Simulation summary

We ran HSE06+D3(BJ) on HfSn2S4Se2 (P-3m1, #164) and found that its theoretical energy band gap is 1.56 eV.

When La3S4 (Cmmm) is calculated with HSE06, the theoretical energy band gap is 0.00 eV.

When Hf3ZrNi4Ga2Sb2 (C2, #5) (+2.4% strain applied along the [001] axis) is calculated with LDA, the theoretical energy band gap is 0.46 eV.

When CrAl12 (Im-3, #204) (fixed CrPd12 cell) is calculated with PBEsol, the theoretical energy band gap is 0.00 eV.